First-principles data

According to PBE, AlIn3B2P2As4 (C2) has an E_mix (ref. In2BPAs2 and Al2BPAs2, both I-4m2) of 4.537 meV per atom.